Computed values

the gas-phase ion-pair formation e⁻ + Sn(NMe2)3 → Sn(NMe2)2⁻ + NMe2⁺ (rearranged) + e⁻ was studied in ωB97M-V//ωB97X-D3(BJ) (remark: not checked against measurements), where its thermochemical threshold energy at 0 K equals 6.08 eV.

An O atom (bonded to 1 In, 1 Ga and 1 Zn; 2.48 Å from the defect) at an O vacancy holding one H (charge +1; as H on metal; the missing O was bonded to 2 In and 2 Zn; nearest metals Zn at 1.5 Å, In at 2.2 Å, In at 2.3 Å, Zn at 2.3 Å and Zn at 3.4 Å) in amorphous In-Ga-Zn oxide (In:Ga:Zn = 3:1:1) was studied in r²SCAN (remark: such values missed their lab check; a learned potential made the glass; the sign means little, as η is near 1), where its quadrupole coupling C_Q of ¹⁷O equals -3.03 MHz and its field-gradient asymmetry η equals 1.

A titanium-on-germanium substitution in alpha-quartz germanium oxide (No. 152) (net spin 1 μB at charge +1 and 0 μB at charge 0) was studied in HISS (remark: the same atoms are lower as another defect; this method missed its lab check), where its transition level above valence band (+1/0) equals 0.86 eV and its transition level below conduction band (+1/0) equals 6.05 eV.

The reaction PH3(g) → PH2* + H* (dissociative adsorption; PH2 goes to the B atom and H to the Ge atom) at the two atoms of one dimer (bare Ge and bare B) on clean Ge(001) 2×1 (2.56 nm² cell) was studied in rev-vdW-DF2//r2SCAN+rVV10 (remark: not checked against measurements), where its adsorption energy before reaction (negative if bound) equals -1.19 eV, its reaction energy (from the separated reactants to the product) equals -1.29 eV and its reaction energy (from the separated reactants to the product, at the best site found) equals -1.54 eV.

A C atom (in a molecule with no bond to the surface; bonded to 3 H and N; one of 4 alike) of intact adsorbed Mo(NtBu)2(NMe2)2 on β-Si3N4(0001) with 6.0 NH2 and 6.0 NH per nm² (coverage 0.67 per nm²) was studied in PBEsol ΔSCF on r2SCAN+rVV10 geometries (remark: its lab check passed, but had no case like this), where its core-level C 1s binding energy (from the vacuum level of the adsorbate-free surface, calibrated to one measured line) equals 289.81 eV.

the reaction Rh(EtCp)(cod)* → Rh(cyclo[CH2CH2CHCHCH2CHCHCH])(EtCp)* + H* on Rh(211) precovered with 7.9 NH per nm² (1.78 nm² cell, cod: 1,5-cyclooctadiene) was studied in rev-vdW-DF2 (remark: this method missed its lab check on clean surfaces' barriers; any barrier to entering the layer is left out), where its energy of the transition state relative to the gas-phase reactant equals 0.06 eV.

An O atom (neighbours Zn at 1.82 Å (which has 3 O), Zn at 1.93 Å (4 O), Zn at 1.95 Å (5 O); 3.61 Å from the defect) at an O vacancy (charge +2; the missing O was bonded to 2 Ga and 2 Zn; nearest metals Zn at 2.1 Å, Ga at 2.5 Å, Ga at 2.6 Å, Ga at 2.6 Å and Zn at 2.7 Å) in non-crystalline Ga-Zn oxide of metal composition Ga:Zn = 1:2 was studied in HSE06 ΔSCF on r2SCAN geometries (remark: not checked against measurements; a learned potential made the glass; without the cell's charged background, about 0.2 eV higher per unit of positive charge), where its core-level O 1s binding-energy shift (relative to its element's mean in the defect-free film) equals -1.02 eV.

Within PBEsol on r2SCAN geometries, a PKA on the As sublattice of aluminium arsenide (No. 216) (bonded to 4 Al, 144-atom cell at 0 K, kicked about 3° off [100], 52° from pointing at a bonded neighbour, on a line that passes 1.9 Å from the Al atom 4.3 Å ahead, one trajectory after a recoil of 13.1 eV) (remark: not checked against measurements) is found to have a potential energy over the perfect crystal's (at the trajectory's highest frame) of 10.03 eV.

An O atom (bonded to 1 In, 1 Ga and 2 Zn; 3.80 Å from the defect) at an O vacancy (charge 0; the missing O was bonded to 2 In and 1 Ga; nearest metals In at 1.4 Å, In at 2.3 Å, Ga at 2.4 Å, In at 3.1 Å and Zn at 3.2 Å) in amorphous InGaZnO4 (cooled at 3 K/ps) was studied in HSE06 on r2SCAN geometries (remark: such values missed their lab check; a learned potential made the glass; the sign means little, as η is near 1), where its quadrupole coupling C_Q of ¹⁷O equals 3.70 MHz.

An yttrium-on-aluminum substitution neighboring a native oxygen interstitial in corundum (aluminium oxide) (in its lowest form at each charge) was studied in r²SCAN (remark: the supercell may bias an open shell's anisotropy; not checked against measurements), where its slope of the formation energy with tensile biaxial strain in the (001) plane (charge +2, Fermi level at the valence band top) equals -574 meV/%, its slope of the formation energy with tensile strain under uniaxial stress along [100] (charge +2, Fermi level at the valence band top, minimum over orientations) equals -266 meV/% and its slope of the formation energy with tensile strain under uniaxial stress along [100] (charge +2, Fermi level at the valence band top, maximum over orientations) equals -163 meV/%.

Within PBEsol on HSE06 geometries, Mg on Zn's site next to Sn on Zn's site in wurtzite ZnO (P63mc) (charge +1, spin 1/2, about Cs symmetry, nucleus: Sn with 4 O at 2.02 to 2.03 Å, part of the defect and with the most spin) (remark: probably depends on the cell's size) is found to have a net spin on the atom (in its Voronoi cell) of 0.115 electrons.

The 18 Ga atoms in amorphous 1:1:2 indium-gallium-zinc oxide (defect-free, quenched sample 8) was studied in LAK on r2SCAN geometries (remark: such values missed their lab check; a learned potential made the glass), where its mean size of the quadrupole coupling C_Q of ⁷¹Ga (over all) equals 13.8 MHz and its mean size of the quadrupole coupling C_Q of ⁷¹Ga (over the 16 bonded to 4 O) equals 14.1 MHz.